With PBEsol+D3(BJ), we obtain for BFTe (space group Amm2) (remark: doubtful: it relaxed to a cell whose proportions differ from the given one's by over 8%) a m_h* (harmonic average over directions) of 0.455 mₑ, a polycrystalline shear modulus in the Voigt-Reuss-Hill approximation of 8.08 GPa, a polycrystalline Young's modulus (Hill) of 20.75 GPa and a Hill-averaged Poisson ratio of 0.284.
With vdW-DF3-opt1, we obtain for AlAuSe4Si (space group I-4) a m_h* (harmonic average over directions) of 1.124 mₑ, a polycrystalline shear modulus in the Voigt-Reuss-Hill approximation of 22.16 GPa, a polycrystalline Young's modulus (Hill) of 57.01 GPa, an elastic modulus C11 of 62.28 GPa and an elastic modulus C12 of 32.40 GPa.
With r²SCAN, we obtain for AcAgOS (space group P4/nmm) a m_h* (harmonic average over directions) of 0.592 mₑ.
With mTASK, we obtain for Mg2Pb3Se3Te3Zn (space group P31m) a m_h* (harmonic average over directions) of 0.600 mₑ.
Calculations on AsNa3Sb2Sr3 (space group P-62m) with GGA-PBEsol yield a m_h* (harmonic average over directions) of 0.215 mₑ, a polycrystalline shear modulus in the Voigt-Reuss-Hill approximation of 24.12 GPa, a polycrystalline Young's modulus (Hill) of 58.15 GPa, an elastic modulus C11 of 59.98 GPa and an elastic modulus C12 of 16.39 GPa.
Calculations on InN2Sc (space group R-3m) with r²SCAN yield a m_h* (harmonic average over directions) of 0.425 mₑ.
Calculations on Br4O4Sc3V (space group Fmm2) with rVV10 yield a m_h* (harmonic average over directions) of 5.802 mₑ.
With GGA-PBEsol, we obtain for AsCa4I2P (space group P2/m) a m_h* (harmonic average over directions) of 0.603 mₑ, a polycrystalline shear modulus in the Voigt-Reuss-Hill approximation of 22.15 GPa, a polycrystalline Young's modulus (Hill) of 54.97 GPa, a Hill-averaged Poisson ratio of 0.241, a longitudinal acoustic velocity (polycrystalline average) of 4.186 km s⁻¹ and a polycrystalline transverse sound velocity of 2.447 km s⁻¹.